First-principles data

According to ωB97M-V//r²SCAN+rVV10, the reaction SiMe3(NMe2) → SiMe3* + NMe2* (opening one of the surface's Si-O bonds; SiMe3(NMe2) = (dimethylamino)trimethylsilane) on amorphous SiO2 with 4.1 Si-CH3 per nm² (1.45 nm² cell) (remark: not checked against measurements; may include the release of crowding strain; one patch of a glass that a learned potential made; the slab may have a lower form) has a reaction energy (from the separated reactants to the adsorbed products) of 0.69 eV.
According to optB88-vdW//rev-vdW-DF2, the reaction MoO(acac)2(OH)* → MoO2(acac)2* + H* on Mo(110) (acac: acetylacetonate) (remark: this method puts whole depositions too far uphill) has a reaction energy (each species adsorbed separately) of -0.44 eV.